DFT results

cubic TiNi₂Zn (Fm3̄m), gap: HSE06, wavelength: 438, period: 120, width: 36, height: 180
functional: Meep, on r2SCAN
wire-grid extinction ratio at 438 nm: 43.0 dB
wire-grid transmittance at 438 nm: 62 %